[r²SCAN-L] Hf2TiRh in P4/mmm, on the lattice of Hf2ZrRh: density of states within about 0.2 eV of the Fermi level = 1.242 states/eV per atom